r²SCAN+U gives La11V4O26 (P-1) a modulus of rigidity (G) of 40.6 GPa, a tensile modulus of 106 GPa, a Poisson ratio (ν) of 0.31, a ρ of 5.43 g/cc, a hydrostatic bulk modulus of 91.8 GPa and a universal anisotropy index A^U of 0.33.

r²SCAN gives Y2Cu3Zn2 (C2/m) a ħω_p of 4.18 eV, a Fermi-surface rms average of v_F of 3.99 ×10⁵ m/s, a ρλ of 13.1 ×10⁻¹⁶ Ω m², a ħω_p,min of 3.13 eV, a largest principal plasma frequency of 5.44 eV and a resistivity scaling figure of merit ρλ for the best axis of 8.65 ×10⁻¹⁶ Ω m².

r²SCAN+U gives AlWO4 (C2/m) a mean Bader atomic volume of aluminum of 3.2 Å^3, a mean Bader atomic volume of tungsten of 9.3 Å^3 and a mean Bader atomic volume of oxygen of 11.7 Å^3.

r²SCAN predicts that CoPdGe2 (Pmc21) has a maximum sphere-projected spin moment of 0.66 μB.